First-principles data

compound & symmetry & case & functional & remark & weakest principal silicon-29 hyperfine coupling [MHz] & intermediate-magnitude principal value of the ²⁹Si hyperfine tensor [MHz] & largest-magnitude principal value of the ²⁹Si hyperfine tensor [MHz] \\
\hline
diamond cubic silicon & - & $\mathrm{Ni_{Si}}$, charge +1, spin 1/2, about C3v symmetry, nucleus: Si with 4 Si at 2.36 Å, 7.64 Å from the atom with the most spin, mean of 3 alike & HSE06 hybrid DFT & sensitive to the k-mesh; the isotropic part lacks core polarization & -2.57 & -2.76 & -6.61 \\
disilicon dinitride oxide & Cmc2$_{1}$ & $\mathrm{C_{N}}$–$\mathrm{V_{O}}$ pair, charge 0, spin 1/2, about C1 symmetry, nucleus: Si with 3 N at 1.74 to 1.76 Å, 3.9 Å from the atom with the most spin & HSE06 hybrid DFT & the isotropic part lacks core polarization & -30.2 & -30.4 & -38.3 \\